Simulation summary

wurtzite zinc oxide, carriers: electrons by PBEsol, with HSE06's band energies → HSE06 electron DOS effective mass 0.25 m0
rhombohedral Pb2TeI2 [R-3m, #166], carriers: electrons by PBEsol, with HSE06's band energies → HSE06 electron DOS effective mass 0.28 m0